* CdIBr in P3m1: rev-vdW-DF2 total magnetic moment per atom 0.0 μ_B/atom
* Hf6FeBi2 in P-62m: r²SCAN total magnetic moment per atom 0.2 μ_B/atom
* Mg2P2Se6 in R-3: rev-vdW-DF2 total magnetic moment per atom 0.0 μ_B/atom
* Rb2P3 in Fddd: r²SCAN total magnetic moment per atom 0.0 μ_B/atom
* LiZr5Te4 in I-4: r2SCAN+rVV10 total magnetic moment per atom 0.0 μ_B/atom
* Rb4ZnO3 in P-1: r2SCAN+rVV10 total magnetic moment per atom 0.0 μ_B/atom
* K3TlF4 in Pm-3m: HSE06 total magnetic moment per atom 0.0 μ_B/atom
* Sr2MgCd2 in C2/m: r²SCAN total magnetic moment per atom 0.0 μ_B/atom
* TiVO2(OH)4 in C2: r2SCAN+rVV10 total magnetic moment per atom 0.0 μ_B/atom
* CdNiO2 in R-3m: r2SCAN+U total magnetic moment per atom 0.0 μ_B/atom
* Li3H2 in R-3m: vdW-DF-cx total magnetic moment per atom 0.0 μ_B/atom
* Ta2W5Ru in P4/mmm: PBE total magnetic moment per atom 0.0 μ_B/atom